Simulation summary

Ge3O4Sn, free-standing 2D crystal / BLYP (remark: doubtful: it includes the strain energy of another functional's geometry) / alloy formation energy referenced to the corresponding SnO and GeO sheets: 2.085 meV/atom